Calculated properties

Within r2SCAN-D4/SMD//B3LYP-D4, the aqueous cleavage of the Si-O bond of Si-OH at a corner of the cage Si4O6, whose other corners bear H (a cluster model of SiO2) by H3PO4 (1 M etchant, 3 more waters treated explicitly, associative channel) (remark: this method missed its lab check) is found to have a ΔG(separated reactants → reactant complex) at 25 °C of 3.9 kJ mol⁻¹ and a relative Gibbs energy of TS1 (Si-O formation, 25 °C, separated reactants taken as zero) of 36.9 kJ mol⁻¹.